compound	system	functional	result
one Cs atom on free-standing pristine monolayer 1T-HfS2	where it lands	r2SCAN+rVV10	Bader charge of Cs 0.90 e; shortest Cs-S distance 3.38 Å
single Cs atom on freestanding graphene with a divacancy whose 4 edge carbons each bind a single H	relaxed adsorption geometry	r2SCAN+rVV10	Bader charge of Cs 0.89 e; shortest Cs-C distance 3.10 Å